Simulation summary

B3 Co1 Mo3 (Cmcm, orthorhombic), r2SCAN-relaxed structure, a < b < c | r²SCAN + SOC | ballistic conductance per unit area across the (111) plane 0.472 ×10¹⁵ S/m²
Al6 Re1 (Cmcm, orthorhombic) | DFT-HSE06 (remark: not checked against measurements) | ballistic conductance per unit area across the (001) plane 0.315 ×10¹⁵ S/m² | ballistic conductance per unit area across the (100) plane 0.175 ×10¹⁵ S/m² | ballistic conductance per unit area across the (010) plane 0.273 ×10¹⁵ S/m² | ballistic conductance per unit area across the (110) plane 0.227 ×10¹⁵ S/m² | ballistic conductance per unit area across the (101) plane 0.236 ×10¹⁵ S/m² | ballistic conductance per unit area across the (011) plane 0.274 ×10¹⁵ S/m²
Al1 Lu2 Si2 (Immm, orthorhombic), r2SCAN-relaxed structure, a < b < c | LAK | ballistic conductance per unit area across the (111) plane 0.519 ×10¹⁵ S/m²
Ti3AlC2 (P63/mmc) | DFT-PBEsol (remark: not checked against measurements) | ballistic conductance per unit area across the (0001) plane 0.176 ×10¹⁵ S/m² | ballistic conductance per unit area across the (10-10) plane 0.470 ×10¹⁵ S/m² | ballistic conductance per unit area across the (11-20) plane 0.456 ×10¹⁵ S/m² | ballistic conductance per unit area across the (10-11) plane 0.466 ×10¹⁵ S/m² | orientation-averaged ballistic conductance per unit area 0.389 ×10¹⁵ S/m²
KNi2In9 (P6/mmm), r2SCAN structure | DFT-HSE06 | ballistic conductance per unit area across the (0001) plane 0.387 ×10¹⁵ S/m² | ballistic conductance per unit area across the (10-10) plane 0.290 ×10¹⁵ S/m² | ballistic conductance per unit area across the (11-20) plane 0.289 ×10¹⁵ S/m² | ballistic conductance per unit area across the (10-11) plane 0.377 ×10¹⁵ S/m²
Al1 Lu1 Pt1 (Pnma, orthorhombic), r²SCAN meta-GGA geometry, axes labelled c, a, b from longest to shortest | DFT-r2SCAN | ballistic conductance per unit area across the (001) plane 0.311 ×10¹⁵ S/m² | ballistic conductance per unit area across the (100) plane 0.415 ×10¹⁵ S/m² | ballistic conductance per unit area across the (010) plane 0.437 ×10¹⁵ S/m² | ballistic conductance per unit area across the (110) plane 0.448 ×10¹⁵ S/m² | ballistic conductance per unit area across the (101) plane 0.406 ×10¹⁵ S/m² | ballistic conductance per unit area across the (011) plane 0.418 ×10¹⁵ S/m²
La5Ni2Al3 (Cmcm), r2SCAN structure, axes b < c < a | r²SCAN + SOC | ballistic conductance per unit area across the (001) plane 0.281 ×10¹⁵ S/m² | ballistic conductance per unit area across the (100) plane 0.246 ×10¹⁵ S/m² | ballistic conductance per unit area across the (010) plane 0.224 ×10¹⁵ S/m² | ballistic conductance per unit area across the (110) plane 0.232 ×10¹⁵ S/m² | ballistic conductance per unit area across the (101) plane 0.276 ×10¹⁵ S/m² | ballistic conductance per unit area across the (011) plane 0.243 ×10¹⁵ S/m²
CsCl-type osmium monosilicide, geometry optimized at the r²SCAN level | DFT-HSE06 | ballistic conductance per unit area across the (001) plane 0.461 ×10¹⁵ S/m² | ballistic conductance per unit area across the (110) plane 0.484 ×10¹⁵ S/m² | ballistic conductance per unit area across the (111) plane 0.497 ×10¹⁵ S/m²